LAK on r2SCAN geometries predicts that an O atom (bonded to 3 In at 2.02 to 2.14 Å) in amorphous InGaO_x (In/Ga = 3/1) (sample 5, generated by quenching, no defect introduced) (remark: such values missed their lab check; a learned potential made the glass) has a NQCC C_Q for ¹⁷O of 4.46 MHz.
LAK on r2SCAN geometries gives an O atom (bonded to 4 In; 3.49 Å from the defect) at an O vacancy with one H 2.1 Å away (charge -1; as H on metal; the missing O was bonded to 3 In; the metals nearest to the vacant site are In at 1.7 Å, In at 1.8 Å, In at 2.2 Å, In at 3.6 Å and In at 3.9 Å) in amorphous InZnO_x (In/Zn = 5/1) (remark: such values missed their lab check; a learned potential made the glass; the structure isn't a minimum in HSE06; metals trap two of the electrons, and in HSE06 such forms are almost never as stable as charge +1) a NQCC C_Q for ¹⁷O of 2.79 MHz.
HSE06 on r2SCAN geometries predicts that an O atom (bonded to 2 In and 2 Ga; 3.02 Å from the defect) at interstitial H (charge -1; as H on metal; nearest metals In at 1.9 Å, In at 2.0 Å, Ga at 3.2 Å, Ga at 3.2 Å and In at 3.5 Å) in amorphous InGaO_x (In/Ga = 1/2) (remark: such values missed their lab check; a learned potential made the glass; usually not the lowest form at this charge; includes a lasting rearrangement of the glass) has a NQCC C_Q for ¹⁷O of 2.50 MHz.
HSE06 on r2SCAN geometries predicts that an O atom (bonded to 1 In, 1 Ga and 1 Zn; 2.75 Å from the defect) at an O vacancy with one H 2.5 Å away (charge -1; as H on metal; the missing O was bonded to 2 In, 1 Ga and 1 Zn; the metals nearest to the vacant site are In at 1.6 Å, Ga at 1.7 Å, Zn at 2.3 Å, In at 2.6 Å and In at 3.5 Å) in amorphous oxide with a metal composition of In:Ga:Zn = 2:3:1 (remark: such values missed their lab check; a learned potential made the glass; metals trap two of the electrons, and in HSE06 such forms are almost never as stable as charge +1) has a NQCC C_Q for ¹⁷O of 5.27 MHz.